DFT results

According to DFT-r2SCAN, BaVS3 in Cc has a Ba-site V_zz of -3.26 ×10²¹ V/m², a η of the EFG at Ba of 0.66, an absolute value of the nuclear quadrupole coupling constant of barium of 18.6 MHz, a Ba NQR frequency ν_NQR (highest line) of 9.97 MHz, a V-site V_zz of 8.90 ×10²¹ V/m² and a η of the EFG at V of 0.16.

According to DFT-r2SCAN, cubic BCr2Pt6 in Fm-3m, No. 225 has a fractional change in magnetic moment per fractional change in volume of 0.30 and a bulk modulus B of 222 GPa.

According to r2SCAN+rVV10, orthorhombic P2ScSr2 in Ibam, No. 72 has a calculated electronic band gap of 0.00 eV.

According to r2SCAN+rVV10, monoclinic K5PaSe5 in C2/m, No. 12 has an energy spacing of the two uppermost valence bands of 0.00 eV.

According to DFT-r2SCAN, monoclinic GaSnSr2 in P2_1/m, No. 11 has a cell volume per atom of 33.0 A^3/atom.

At the DFT-r2SCAN level, monoclinic Cs2O11Ti5 in C2/m, No. 12 shows a m_e*[010] of 0.94 m₀.

According to DFT-r2SCAN, rhombohedral O8PbSrU2 in R-3m, No. 166 has a U-site V_zz of 16.7 ×10²¹ V/m² and a η of the EFG at U of 0.00.

According to DFT-r2SCAN, Hf2Zn2C in R-3m has a D(E_F) with spin-orbit interaction of 0.30 per eV per atom and a spin-orbit-corrected cohesive energy E_coh of 4.96 eV/atom.

According to DFT-r2SCAN, rhombohedral Ni3Zn2 in R-3m, No. 166 has a Ni 3d projected DOS at the Fermi level (states/eV per Ni atom) of 0.82 and a Zn 3d projected DOS at the Fermi level (states/eV per Zn atom) of 0.013.

At the DFT-r2SCAN level, Ti4GeN2S in P-6m2 shows a cell volume per atom of 12.5 A^3/atom.

According to DFT-r2SCAN, tetragonal Hf2Ni9Sn in P4/mmm, No. 123 has a D(E_F) with spin-orbit interaction of 0.15 per eV per atom.

According to r2SCAN+rVV10 shifted to the HSE06 gap, monoclinic Se5Si2Sr2 in P2_1/c, No. 14 has a threshold energy for direct absorption of 1 per micrometer of 3.04 eV, a calculated offset of the absorption onset above the band gap of 0.20 eV, a threshold energy for direct absorption of 10 per micrometer of 3.45 eV, a direct contribution to the absorption coefficient at 589 nm of 0.00 per μm and an ideal PCE at 0.5 μm absorber thickness (direct transitions only) of 3.7 %.

At the r2SCAN+rVV10 level, monoclinic C14H18 in P2_1/c, No. 14 shows a calculated E_g^dir of 4.64 eV.

According to DFT-r2SCAN, tetragonal Cu4Zn3 in I4/mmm, No. 139 has a real part of the dielectric function at 633 nm of -15 and an ε_2 at 633 nm of 3.4.

At the DFT-r2SCAN level, monoclinic Al2Mn in C2/c, No. 15 shows a shear modulus G of 72.2 GPa, an elastic modulus of 173 GPa, a Poisson's ratio of 0.20, a ρ_calc of 4.27 g/cc, a bulk modulus B of 95.8 GPa and a universal elastic anisotropy (A_U) of 0.59.

At the DFT-r2SCAN level, orthorhombic C3NbTi2 in Pnma, No. 62 shows an average Bader volume of Ti of 7.9 Å3, an average Bader volume of Nb of 10.5 Å3 and an average Bader volume of C of 12.3 Å3.